{"formula": "Bi2Na2S3Se", "sg": "Imm2", "case": "uniaxial strain ∥ [001]: +1.6%, transverse dimensions constant", "xc": "DFT-PBE", "strain-induced change in total energy [meV atom⁻¹]": 0.790, "σ_uniaxial (tensile > 0) [GPa]": 0.709}
{"formula": "GeScSbTe4", "sg": "R3m", "case": "-0.8% biaxial strain in the (0001) plane", "xc": "rev-vdW-DF2", "strain-induced change in total energy [meV atom⁻¹]": 0.929, "average in-plane stress (tensile positive) [GPa]": -0.581}